Computed values

[HSE06] ZnAl2O4 spinel in Fd-3m, no. 227: net spin moment = 0.00 Bohr magnetons per atom
[r²SCAN+rVV10] Y2Sc3P3 in C2/m, no. 12: mass per unit volume = 3.56 g/cm^3, cohesive energy per atom = 5.24 eV atom⁻¹, D(E_F) = 0.561 per eV per atom
[r2SCAN] Ba11Fe6O8(AsO4)8 in C2, no. 5: largest local moment = 3.48 μ_B, μ_0M = 0.00 T, energy by which FM order is favored over the best competing order = -367 meV per magnetic atom
[AFQMC on cohesion (with the RPA's size correction)] AgCd2AlTe4 in I-42m, no. 121: cohesive energy from auxiliary-field quantum Monte Carlo = 2.77 eV atom⁻¹, relative correlation contribution to the cohesive energy = 45 %
[r2SCAN] MnPd2 in P4/mmm, no. 123: net spin moment = 0.00 Bohr magnetons per atom
[r2SCAN] Mn2B in Cmcm: net spin moment = 0.00 Bohr magnetons per atom
[r²SCAN+U] FeInHf2O6 in Pca21: mass per unit volume = 8.16 g/cm^3, E_hull (compound itself excluded from the hull) = 80 meV/atom
[r2SCAN] Cu2SiO3 in P212121: net spin moment = 0.00 Bohr magnetons per atom
[r2SCAN] BaCo4N2 in P1, no. 1: formation energy = -0.12 eV atom⁻¹
[HSE06] CsTaS4 in P2_1, no. 4: mean atomic volume = 34.4 Å^3/atom
[r2SCAN] B6Sb in R-3m, no. 166: formation energy = 0.00 eV atom⁻¹
[r²SCAN+rVV10] CoRhBi in F-43m, no. 216: mass per unit volume = 11.49 g/cm^3, E_hull (compound itself excluded from the hull) = 449 meV/atom, cohesive energy per atom = 4.14 eV atom⁻¹, D(E_F) = 1.10 per eV per atom